Computed values

GGA-PBE run on HfSiO4 [P-4m2] finished: density = 7.214 g/cm³, mean distance to the nearest neighbour = 1.878 Å, lattice constant a = 3.326 Å, lattice constant c = 5.629 Å, mean distance from the Si site to its 4 nearest neighbours = 1.814 Å [experimental value: HfSiO4 (hafnon, zircon type, I41/amd): density = 7 g/cm³]
GGA-PBEsol run on AuMnS2 [R-3m, No. 166] finished: density = 7.987 g/cm³, mean distance to the nearest neighbour = 2.282 Å, lattice constant a = 3.247 Å, lattice constant c = 21.59 Å, mean distance from the Mn site to its 6 nearest neighbours = 2.271 Å
GGA-PBEsol run on Hf3GeSi2N8 [Pm] finished: density = 6.959 g/cm³, mean distance to the nearest neighbour = 1.851 Å, lattice constant a = 7.807 Å, lattice constant b = 3.210 Å, lattice constant c = 8.033 Å, β of the conventional cell = 113.1 °
GGA-PBE run on Hf2TiC3 [I4/mmm] finished: density = 10.30 g/cm³, mean distance to the nearest neighbour = 2.228 Å, lattice constant a = 3.229 Å, lattice constant c = 13.63 Å, mean distance from the Ti site to its 6 nearest neighbours = 2.262 Å